Calculated properties

HSE06, as a correction to r2SCAN+rVV10 run on In3GaSb4 in P-43m, (110) surface finished: HSE06 ionization potential = 4.79 eV, HSE06 electron affinity of the most stable surface = 4.14 eV
DFT (r2SCAN) run on AgZn2O4B in P2_1/c, no. 14 finished: enthalpy of formation = -1.60 eV/atom
DFT (r2SCAN) run on Mn2ThSi2 in I4/mmm, no. 139, (001) surface plane finished: work function = 2.75 eV
the study of adsorption in HSE06 (starting from r2SCAN's structures) run on ZnSrO2 in Pnma, no. 62, (001) surface plane finished: E_ads(F) from HSE06 = 0.321 eV
hybrid DFT (HSE06) run on V3InO9 in C2/c, no. 15 finished: cell volume per atom = 17.0 A^3/atom
r2SCAN+U run on MnNiBi2O6 in C2/c, no. 15, (101) surface plane finished: γ_surf = 1.03 J m⁻²
an optimally tuned hybrid (PBE-based) run on GaIn3P4 in I-42m, no. 121 finished: short-range HFX fraction α_SR (tuned) = 22.0 %, position variance ⟨r²⟩ − ⟨r⟩² of the tuning Wannier function = 3.71 Å²
DFT (r2SCAN) run on Mg2NiGe2 in C2/m finished: bulk modulus K = 85 GPa
r2SCAN with spin-orbit coupling run on Cd3MgTe4 in P-43m, no. 215 finished: split-off energy Δ_0 at the VBM in r²SCAN = 0.828 eV, r²SCAN spin-splitting energy ΔE at the VBM = 0.000 meV, r²SCAN spin-splitting energy ΔE at the CBM = 0.000 meV, linear spin-splitting coefficient at the conduction band minimum (r2SCAN) = 0.00 eV Å, Rashba character of the spin texture around the conduction band minimum in r²SCAN = 0.00 %
HSE06 with spin-orbit coupling where it matters, at 300 K run on Cu3AuIn4Te8 in P1 finished: HSE06 density-of-states hole mass m_dh = 0.50 m0
DFT (r2SCAN) run on GaHf2C in P6_3/mmc, no. 194, (20-21) surface plane finished: γ_surf = 2.09 J m⁻²
DFT (r2SCAN) run on PdAcSi3 in I4mm, no. 107 finished: cell volume per atom = 19.3 A^3/atom